Calculated properties

crystal  symmetry  case  functional  remark  result
Si–N bond-breaking step in wet etching of silicon nitride by aqueous HF in the presence of H$_3$O⁺ (Si(OH)-NH at one corner of a Si$_4$(NH)$_6$ cage cluster, H at the others)  -  3 more waters included explicitly, 1 mol dm⁻³ etchant with its components already associated, proceeds associatively, not by the lowest path found  PBE0-D3(BJ)/SMD//B3LYP-D4  this method missed its lab check; ωB97M-V's Si-N barriers are far below those from measured etch rates  ΔG‡ at 25 °C (maximum rise in G from the reactants or any prior minimum) 23.9 kJ mol⁻¹
strontium titanate (SrTiO$_3$)  Pm$\bar{3}$m  cubic perovskite structure, in tension along [110], other stresses relaxed  r2SCAN  in r2SCAN the structure is unstable, or nearly so, even before it's strained; run without spin, though a magnetic state lies lower at the highest stress  energy relative to the unstrained structure at 15% tensile strain 205.0 meV atom⁻¹; energy relative to the unstrained structure at 17.5% tensile strain 270.2 meV atom⁻¹; energy relative to the unstrained structure at 20% tensile strain 341.9 meV atom⁻¹; energy relative to the unstrained structure at 22.5% tensile strain 419.4 meV atom⁻¹; energy relative to the unstrained structure at 25% tensile strain 502.1 meV atom⁻¹; energy relative to the unstrained structure at 27.5% tensile strain 589.2 meV atom⁻¹
dissociative (e,2e) reaction of gas-phase TeF$_6$ leading to neutral TeF$_5$ and the F⁺ ion  -  -  ωB97M-V//ωB97X-D3(BJ)  not checked against measurements  thermodynamic threshold energy at 0 K 21.60 eV
cuprite (cuprous oxide)  -  defect pair of nitrogen incorporated on the oxygen sublattice and nitrogen incorporated on the oxygen sublattice (N$_\text{O}$–N$_\text{O}$), charge -1, D2d symmetry, local vibrational mode: the highest of 3, 2-fold degenerate  RPBE at r2SCAN's lattice  its lab check passed, but had no case like this  ω$_{harm}$ 709 cm-1
clean molybdenum (110) surface  -  reaction CF3COOH → C2OF3* + O* + H* (in which further bonds part too), 1.12 nm² surface unit cell, gas-phase pressure of 10 Pa  transition-state theory on rev-vdW-DF2//r2SCAN+rVV10  this method missed its lab check on sticking probabilities; other bonds change too  log10 of the site-normalized net reaction rate in s⁻¹ at 150 °C, with competing channels neglected 4.4; log10 of the site-normalized net reaction rate in s⁻¹ at 250 °C, with competing channels neglected 4.3; log10 of the site-normalized net reaction rate in s⁻¹ at 350 °C, with competing channels neglected 4.3; log10 of the site-normalized net reaction rate in s⁻¹ at 450 °C, with competing channels neglected 4.3
amorphous GeS2  -  one H2 molecule, at one cell's lowest site, centred 3.29 Å from the nearest atom of the undisturbed glass, closest contact H to S 3.15 Å  r2SCAN+rVV10  not checked against measurements; a learned potential made the glass  solution energy (relative to the free gas, negative if bound) -0.12 eV; zero-point energy (ZPE) contribution to the energy of solution 0.05 eV
wurtzite GaN with Ca on 4.17% of the cation sites and Ta on 2.08% of the cation sites  -  stress-free, one quasi-random Ga45Ca2TaN48 cell, lowest unconstrained path found for polarization reversal in 48 formula units  r2SCAN+rVV10  -  saddle-point volume per cation site 23.77 Å^3; c/a ratio in the transition-state geometry 1.647; calculated energy gap (at the transition state) 1.9 eV
amorphous InGaZnO4  -  In atom (with a share of the trapped electrons; neighbours O at 2.13, 2.15, 2.17 and 2.22 Å; nearest metal Ga at 2.74 Å; 5.53 Å from the defect) at interstitial H (charge -1; as a hydroxyl; nearest metals Ga at 2.5 Å, Ga at 2.7 Å, In at 2.7 Å, Zn at 2.7 Å and Ga at 2.8 Å)  HSE06 ΔSCF on r2SCAN geometries  not checked against measurements; a learned potential made the glass; it may ionize in a larger cell; metals trap two of the electrons, and in HSE06 such forms are almost never as stable as charge +1; includes a lasting rearrangement of the glass; without the cell's charged background, about 0.2 eV higher per unit of positive charge  E$_B$(In 3d) − ⟨E$_B$(In 3d, defect-free film)⟩ -0.59 eV
amorphous SiO$_2$ with 4.1 OH/nm²  -  reaction OH* + BuPO3H2 → O2P(OH)Bu* + H2O (BuPO3H2 = butylphosphonic acid), 1.45 nm² surface unit cell, gas-phase pressure of 10 Pa  transition-state theory on rev-vdW-DF2//r2SCAN+rVV10  this method missed its lab check on sticking probabilities; one patch of a glass that a learned potential made; the slab has a lower form  Arrhenius E$_a$ of the reaction from the adsorbed state at 250 °C 1.01 eV; log10 k$_{fwd}$ (k$_{fwd}$ in s⁻¹, adsorbed reactant) at 250 °C 2.4; log10(k_−1/s⁻¹) for the reverse step at 250 °C 4.7; log10 of the reactive uptake coefficient at 250 °C -4.4
gas-phase reaction CH3CH2CH2N(CH3)CH3 → HN(CH3)2 + CH3CHCH2  -  -  ωB97M-V//PBE0-D3(BJ)  this method missed its lab check on main-group barriers  enthalpy of activation at 298 K for a single step 280.6 kJ mol⁻¹
Si dangling bond (backed by three O) near the interface of SiO2 on Si(001) under 1.5% biaxial tension  -  3.6 Å into the amorphous SiO2 from interface 2, total charge 0, reaction: Si• + H2 → Si-H + H  HSE06 + transition-state theory with a kT/h prefactor  one path at one site in one model; this method missed its lab check  decadic logarithm of the forward rate constant in 1/s, corrected for zero-point energy, at 125 °C 8.5; decadic logarithm of the forward rate constant in 1/s, corrected for zero-point energy, at 400 °C 10.5
orthorhombic Hf0.5Zr0.5O2(100) on amorphous SiO2  -  Hf atom (bonded to 7 O at 1.93 to 2.26 Å; 2.7 Å from the defect's centre; 1.3 Å into the orthorhombic Hf0.5Zr0.5O2 from the interface) at interstitial H (charge +1; 4.0 Å into the orthorhombic Hf0.5Zr0.5O2 from the interface) in a stack  PBEsol ΔSCF on HSE06 geometries  atoms' shifts narrowly missed their lab check; one small model of the interface; the alloy is an ordered stand-in; the frozen core made Hf's shifts 21% too large in test molecules  Hf 4f CLS vs. the same atom with the defect absent 0.21 eV; initial-state Hf 4f binding energy shift relative to the same atom in the defect-free structure 0.20 eV; final-state contribution to the Hf 4f core-level shift relative to the same atom without the defect 0.01 eV
gas-phase dissociative electron attachment e⁻ + SiH3(dmae) → SiH3 + dmae⁻  -  dmae: 2-dimethylaminoethoxo  CCSD(T)//ωB97X-D3(BJ)  not checked against measurements  thermodynamic threshold energy at 0 K 2.95 eV
complex-formation step [Mn(HO$_2$)$_2$(H$_2$O)$_4$]⁺ + HO$_2$⁻ → [Mn(HO$_2$)$_2$(H$_2$O$_2$)(OH)(H$_2$O)$_2$] + H$_2$O in aqueous medium  -  ligand, in any protonation state: peroxide  PBE0-D3(BJ)/SMD//B3LYP-D4 with 12 explicit outer waters  the same calculation in ωB97M-V/SMD missed its lab check; the method's mean absolute error on like measurements is 2.2 log units  log K for binding at 25 °C 5.3
ZB GaN containing 41.7% erbium (cation basis)  -  relaxed lattice parameters and positions (zero stress), one Ga$_{28}$Er$_{20}$N$_{48}$ SQS, no configurational averaging  HSE06 on r2SCAN+rVV10 geometries  not checked against measurements  energy difference from the wurtzite phase, E − E$_{wurtzite}$ 82.6 meV per formula unit
gas-phase reaction ZnEt2 + HF → ZnEtF + C2H6  -  -  transition-state theory on r2SCAN-D4//PBE0-D3(BJ)  not checked against measurements; the barrier from the reactants' complex may be much higher  common logarithm of the pseudo-unimolecular rate constant in s⁻¹ at 200 °C with the co-reactant at 100 Pa 1.3; common logarithm of the pseudo-unimolecular rate constant in s⁻¹ at 300 °C with the co-reactant at 100 Pa 1.6; common logarithm of the pseudo-unimolecular rate constant in s⁻¹ at 400 °C with the co-reactant at 100 Pa 1.8